Computed values

Crystal	Symmetry	System	Theory	Remark	Result
gaseous MoO2(NMe2)	-	name: (dimethylamido)dioxomolybdenum	binary-encounter-Bethe (BEB) theory on G0W0 levels//ωB97X-D3(BJ)	not checked against measurements	maximum total ionisation cross section by electron impact 16.1 Å²; electron energy at the ionization cross section maximum 82 eV
aqueous-phase silicon–oxygen bond scission by F⁻ in silicon oxynitride modeled as the Si(OH)3-OSi(NH2)3 cluster	-	with 3 extra explicit water molecules and 1 M etchant, via an associative route	ωB97M-V/C-PCM//B3LYP-D4	this method missed its lab check; the change with temperature is unreliable	log₁₀(k_TST/s⁻¹) per bond (80 °C, [etchant] = 1 M) 2.3
β-Si3N4	No. 176	defect pair of Ti on the Si site and Mg on the Si site, N↑ − N↓ equivalent to 1 μB at q = +1 and 0 μB at q = 0	HISS + one-dimensional multiphonon theory with HSE06 coupling	from an extrapolated curve; near or past the s-wave limit, so it only shows fast capture; such values missed their lab check badly, and real capture can be far faster	direct nonradiative multiphonon hole capture cross section at room temperature, initial charge state 0 4.7e-14 cm²
Si₂Ge-back-bonded Ge dangling bond near the interface of SiO2 with strain-free Si0.5Ge0.5(001)	-	1.4 Å into the Si0.5Ge0.5 from interface 1, total charge +1, reaction: Ge-H + H on an anion → bare Ge + H2	DFT-r2SCAN	one path at one site in one model; the reactants have a lower arrangement; only H's modes are counted; the same calculation in HSE06 missed its lab check	forward-barrier shift from zero-point motion with hydrogen -0.109 eV; zero-point energy of the transition state minus that of the reactant state, with deuterium -0.077 eV; ZPE correction to the reverse activation energy (H) -0.024 eV; ZPVE correction to the reverse reaction barrier with D -0.017 eV; ΔE_ZPE (reaction, H) -0.085 eV; change in reaction energy due to zero-point energy, deuterated -0.060 eV
amorphous In-Zn mixed oxide with a molar In-to-Zn ratio of 1:1	-	In atom (bonded to 6 O at 2.14 to 2.28 Å), non-defective cell, melt-quench realization 7	r²SCAN with semicore states	such values missed their lab check, which had only other elements; a learned potential made the glass	¹¹⁵In quadrupole coupling C_Q (eQV_zz/h) 129 MHz
an O vacancy near the interface of amorphous ZrO2 on amorphous Al2O3	-	1.9 Å into the amorphous Al2O3 from interface 1, at a site bonded to 3 Al	HISS	one site in one model; shallow levels aren't counted; includes a wider rearrangement of the stack; a lower structure may be missing	preferred charge state for a Fermi level at the valence band top of amorphous ZrO2 2 e; stable charge state with the Fermi level at the conduction band minimum of a-ZrO2 0.00 e
amorphous Ga-Zn mixed oxide with a molar Ga-to-Zn ratio of 2:1	-	Ga atom (neighbours O at 1.78, 1.85 and 1.86 Å; H at 1.57 Å; nearest metal Zn at 2.83 Å; 1.57 Å from the defect) at an O vacancy holding two H (charge 0; as two H on metals; the missing O was bonded to 2 Ga and 1 Zn; nearest metals Ga at 1.7 Å, Zn at 1.8 Å, Ga at 2.1 Å, Ga at 3.0 Å and Ga at 3.3 Å)	DFT-r2SCAN	such values missed their lab check; a learned potential made the glass	⁷¹Ga quadrupole coupling constant (C_Q) 15.2 MHz; EFG asymmetry parameter η 0.73
monoclinic HfO2	-	defect pair of In on the Hf site and C on the O site, lowest-energy structure taken separately for each charge	DD-r²SCAN	the supercell may bias an open shell's anisotropy; not checked against measurements	slope of the defect formation energy versus biaxial strain in the (001) plane (tensile positive) for charge state 0 -100 meV/%; dE_f/dε (uniaxial stress ∥ [100], tensile ε > 0, q = 0) -85 meV/%
amorphous In-Zn oxide (In:Zn = 2:1)	-	O atom (bonded to 4 In; 2.95 Å from the defect) at an O vacancy (charge 0; the missing O was bonded to 3 In and 1 Zn; nearest metals In at 1.2 Å, In at 2.2 Å, In at 2.4 Å, Zn at 2.6 Å and In at 3.6 Å)	DFT-r2SCAN	not checked against measurements; a learned potential made the glass; it may ionize in a larger cell; with the core hole its sign may differ	initial-state O 1s core-level shift (CLS) from the mean O binding energy in the defect-free film 0.03 eV; initial-state O 1s core-level shift (CLS) from the same atom's binding energy in the pristine structure 0.11 eV
bilayer of PtSSe (Se-Pt-S from the bottom) on GaS sliding from AbbA BcA to AbbA CaB stacking	-	site letters run upward, cations lowercase and anions uppercase, layers constrained to equal in-plane lattice constants	DFT (LDA)	not checked against measurements	in-plane lattice parameter a 3.562 Å; change in the electrostatic potential step (top vacuum minus bottom vacuum) 122.7 mV; switchable P_2D (half the absolute change in vertical dipole per area) 0.543 pC/m; ΔE_slide out of AbbA CaB stacking 21.40 meV per unit cell; sliding barrier per area (out of AbbA CaB stacking) 1.947 meV/Å²; barrier to slide out of AbbA BcA stacking 12.14 meV per unit cell
the gas-phase dissociation Cu(thd)2 → Cu(thd) + thd	-	thd: 2,2,6,6-tetramethyl-3,5-heptanedionato	r²SCAN-D4//ωB97X-D3(BJ)	not checked against measurements	bond dissociation energy at 0 K 3.66 eV
amorphous In-Zn oxide (In:Zn = 1:5)	-	O atom (neighbours Zn at 1.88 Å (which has 4 O), Zn at 1.94 Å (5 O), Zn at 1.98 Å (4 O), Zn at 2.01 Å (4 O)), defect-free, quenched sample 4, 1 eV broadening, energy scale calibrated to ZnO's measured peak	r²SCAN with a full core hole	not checked against measurements; a learned potential made the glass	X-ray absorption cross-section σ at O K-edge peak 1 of 4 0.83 Mb; cross section at the 2nd of 4 maxima in the O K-edge NEXAFS 0.95 Mb; σ_abs at the 3rd of 4 O K-edge peaks 0.77 Mb; O K-edge XAS intensity at the top of peak 4 of 4 (as a cross section) 0.40 Mb
alpha-Ga2O3	R-3c	P on O's site, charge +5, P relaxed off the site, like an interstitial beside a vacancy, no free-carrier scattering, averaged over directions	r²SCAN + T-matrix and Boltzmann transport	this method missed its lab check on dopants that give free carriers; the defect's scattering is probably a little low	defect concentration giving ΔκL/κL,0 = −10% at room temperature 1.3e+19 per cm³; defect concentration giving ΔκL/κL,0 = −50% at room temperature 2e+20 per cm³
TiSi2(131) surface step C2H5(ad) → C2H4(ad) + H(ad) (Strukturbericht C54, Si/Ti-terminated, cell edges a < b < c)	-	-	harmonic transition-state theory on r²SCAN+rVV10//rev-vdW-DF2	the same calculation in rev-vdW-DF2 missed its lab check on barriers	log10 k_fwd (s⁻¹) at 200 °C 6.7; log10 k_fwd (s⁻¹) at 300 °C 7.9; log10 k_fwd (s⁻¹) at 400 °C 8.8; base-10 logarithm of the per-site reverse rate constant in s⁻¹ at 300 °C and unit coverages 9.0
rhombohedral YOF	-	Re on the Y site	DFT-r2SCAN	the spin is unsure	number of unpaired electrons (q = -4) 0.0; Re site-projected magnetic moment inside the PAW augmentation sphere, defect charge +3 0.78 μ_B; Re site-projected magnetic moment inside the PAW augmentation sphere, defect charge +2 1.62 μ_B; Re site-projected magnetic moment inside the PAW augmentation sphere, defect charge -1 2.51 μ_B; Re site-projected magnetic moment inside the PAW augmentation sphere, defect charge -2 1.66 μ_B; Re site-projected magnetic moment inside the PAW augmentation sphere, defect charge -3 0.86 μ_B
gas-phase proton-transfer reaction SiHCl3 + CH3C(O)OH → SiCl3OC(CH3)(O) + H2	-	-	CCSD(T)//ωB97X-D3(BJ)	-	ΔrH(298 K) -79.4 kJ mol⁻¹
rhombohedral LaAlO3	-	defect pair of N on the O site and Ca on the La site, lowest-energy structure taken separately for each charge	DFT-HSE06	rough, as the host's stress is far from linear; depends on the cell's size; not checked against measurements	ΔV_rel (q = +4, EF = EV) 13.3 Å^3; V_rel (q = +4, EF = CBM) 7.5 Å^3; rate of change of the formation energy with equibiaxial tensile strain in (001), charge +4, Fermi level at the top of the valence band -169 meV/%; minimum ∂E_form/∂ε over orientations, uniaxial tension along [100] with lateral relaxation, charge state +4, Fermi level at Ev -167 meV/%; max. dE_f/dε over orientations (uniaxial stress ∥ [100], tensile ε > 0, q = +4, EF = E_VBM) 149 meV/%
wz-GaN alloyed with As at an anion fraction of 4.17%	-	stress-free conditions, Ga48N46As2 computational cell, 48 formula units reversing polarization by the lowest-barrier unconstrained path located	r²SCAN+rVV10	not checked against measurements	energy barrier for polarization reversal 116.9 meV per formula unit
initially bare bixbyite Y2O3(111), after replacing 6.2 O per nm² by S	-	reaction O(surface) + H2S(g) → S(surface) + H2O(g), 1.94 nm² cell	rev-vdW-DF2//r²SCAN+rVV10	not checked against measurements; a rebuilt layer, which a real surface needn't reach	mean energy of reaction for building up this coverage from zero 0.17 eV; mean reaction energy between 4.6 nm⁻² and this coverage 0.28 eV
organosilica glass (SiCOH) with Si:CH3 = 3:1 (model composition Si30C10O55H30)	-	reaction Si-CH3 + CH3OH → Si-OCH3 + CH4 of one molecule with one Si-CH3 bond, in the product state for a single 1.84 Å bond selected for its low transition-state energy, attacked Si coordinated by 3 O and 1 C, leaving C by 3 H and 1 Si at 110°, 111° and 112° to that bond	r²SCAN+rVV10	the glass is a bond-switching model	Bader charge on the attacked Si atom 3.25 e; Bader charge on the O atom of the molecule -1.39 e
gaseous NiF(iPr-amd)	-	name: (N,N'-diisopropylacetamidinato)fluoronickel	ωB97M-V//ωB97X-D3(BJ)	-	2S+1 (ground state) 3
AuAl2	No. 225	Ir diffusion by exchange with a vacancy, substitutional on the Al site, paired with an Al vacancy, chemical potentials limited by the elemental phases or spontaneous vacancy formation, competing compounds neglected	optB86b-vdW on r²SCAN geometries	the same calculation in r2SCAN missed its lab check; diffusion in real samples may be far faster	activation energy of diffusion with equilibrium vacancies, Au-rich 1.58 eV; activation energy of diffusion with equilibrium vacancies, Al-rich 2.24 eV
amorphous 5:1:3 indium-gallium-zinc oxide	-	O atom (bonded to 3 In and 1 Zn; to 4 In and 1 Zn without the defect; 3.33 Å from the defect) at an O vacancy holding two H (charge +2; as one H on metal and a hydroxyl; the missing O was bonded to 2 In and 2 Zn; nearest metals In at 1.9 Å, Zn at 2.1 Å, Zn at 2.2 Å, In at 2.6 Å and Zn at 3.7 Å)	DFT-r2SCAN	such values missed their lab check; a learned potential made the glass	NQCC C_Q for ¹⁷O 2.97 MHz; EFG asymmetry parameter η 0.42
BaTiO3 in the perovskite structure with 1 Ta and 1 N substituting for Ti and O, respectively, per 8 f.u.	-	lowest-energy arrangement identified, zero stress, space group Cm (No. 8)	r²SCAN+rVV10	not checked against measurements	CN_eff(Ti) 5.1; largest titanium shift from the ideal position 0.20 Å; average Ta bond length 2.007 Å; shortest Ta bond length 1.887 Å; CN_eff(Ta) 5.6; largest tantalum shift from the ideal position 0.17 Å
amorphous In-Ga-Zn oxide (In:Ga:Zn = 1:4:1)	-	O atom (bonded to 3 Ga; 3.14 Å from the defect) at an O vacancy (charge +2; the missing O was bonded to 2 Ga and 1 Zn; nearest metals Zn at 2.0 Å, Ga at 2.3 Å, Ga at 2.6 Å, In at 3.0 Å and Ga at 3.7 Å)	LAK on r²SCAN geometries	such values missed their lab check; a learned potential made the glass; includes a lasting rearrangement of the glass	NQCC C_Q for ¹⁷O 4.58 MHz
α-AlF3(01-12) + 1 AlF3	-	reaction Al* + 3 F* + 3 NH3(g) → Al(NH2)3(g) + 3 HF(g) at the added Al atom (originally bonded to 5 F), 1.92 nm^2 surface supercell	ωB97M-V//r²SCAN+rVV10	r2SCAN+rVV10 missed its lab check on which materials etch	ΔE_overall per atom removed 6.25 eV
Si–O bond-breaking reaction between H2O and the organosilicate low-k model compound Si(CH3)(OH)2-OSiH3 in the aqueous phase	-	2 additional explicit water molecules, pure water, associative mechanism	ωB97M-V/SMD//B3LYP-D4	this method missed its lab check	activation free energy at 25 °C (largest rise from the reactants or any earlier minimum) 116.5 kJ mol⁻¹; log10 k (Eyring, per bond, k in s⁻¹, 25 °C, pure water) -7.6
amorphous In-Zn mixed oxide with a molar In-to-Zn ratio of 5:1	-	O atom (bonded to 3 In; to 4 In without the defect; 3.15 Å from the defect) at an O vacancy holding one H (charge -1; as H on metal; the missing O was bonded to 3 In; nearest metals In at 1.7 Å, In at 1.9 Å, In at 2.3 Å, Zn at 3.0 Å and In at 3.8 Å)	DFT-r2SCAN	not checked against measurements; a learned potential made the glass; it may ionize in a larger cell; metals trap two of the electrons, and in HSE06 such forms are almost never as stable as charge +1; without the cell's charged background, about 0.2 eV higher per unit of positive charge; with the core hole its sign may differ	initial-state O 1s core-level shift (CLS) from the mean O binding energy in the defect-free film -0.28 eV; initial-state O 1s core-level shift (CLS) from the same atom's binding energy in the pristine structure -0.27 eV
H-terminated Si(001)-(2×1) except at the reaction site	-	reaction B2H6(g) → BH3* + BH3(g) (dissociative adsorption; one BH3 stays on the Si atom) at the two atoms of one dimer (bare Si and bare Ge), periodic surface cell, 2.36 nm²	r²SCAN+rVV10	this method missed its lab check on barriers; a lower path may exist; no saddle was found; the path ends above the lowest product, and the step's own rise may be far lower	overall energy barrier including desorption (largest rise from any state to a later one) 1.10 eV
(001)Ge/GeO2 structure	-	Ge atom (bonded to 3 Ge at 2.46 to 2.52 Å; 0.0 Å from the defect's centre; 0.6 Å into the Ge from the interface) at a Ge dangling bond (backed by three Ge) (charge -1; 0.6 Å into the Ge from the interface) in a stack	DFT-HSE06	one small model of the interface	germanium partial atomic charge (IAO scheme, ground state) -0.11 e
InMe3 adsorbed on bare Ge(111), with adatoms and rest atoms (2×2)	-	adsorbed as the whole molecule, 0.60 per square nanometre	HSE06-D3//r²SCAN+rVV10	the same calculation in r2SCAN+rVV10 missed its lab check; at best metastable, as a reacted form is lower in r2SCAN+rVV10	adsorption energy, defined as E(adsorbate/surface) − E(surface) − E(free adsorbate) -1.06 eV
Si2N2O on (001)-oriented Si	-	Si dangling bond (backed by three Si, a centre of the Pb family) with added Cl near the interface, 0.9 Å on the silicon side of interface no. 1	DFT-HSE06	one site in one model; the site was built around H, so may be tight; a lower structure may be missing; not checked against measurements	Cl binding energy at fixed charge state q = 0 (free-atom reference, positive = bound) 2.65 eV; binding energy referenced to a single Cl atom in vacuum (p-type limit with EF at the Si VBM, positive for exothermic binding) 2.53 eV; Cl binding energy with respect to the isolated atom, Fermi energy at the centre of the Si band gap (positive if binding is favourable) 2.65 eV; binding energy Eb with respect to a free Cl atom (EF at the Si CBM, Eb > 0 if bound) 2.63 eV